Computed values

| formula | symmetry | theory | mean atomic volume [A^3/atom] |
|---|---|---|---|
| In$_{5}$SbTe$_{9}$ | P31m | r2SCAN+D3(BJ) | 32 |
| CsRb2K2LiBi2 | R-3m | PBEsol | 41 |
| In$_{2}$Al$_{2}$PSb$_{3}$ | Cm | PBEsol | 29 |
| TiSn$_{2}$S$_{2}$Se$_{4}$ | C2/m | r2SCAN+D3(BJ) | 24 |
| Rb$_{2}$SnBr$_{2}$Cl$_{4}$ | I4/mmm | r²SCAN | 31 |
| ZrTiN | Pmn2$_{1}$ | MACE-MPA-0 (machine-learned potential) | 14 |
| Mn$_{2}$Fe$_{4}$GeGa | Amm2 | PBEsol | 11 |
| RbNbCl$_{6}$ | R$\bar{3}$ | PBEsol | 27 |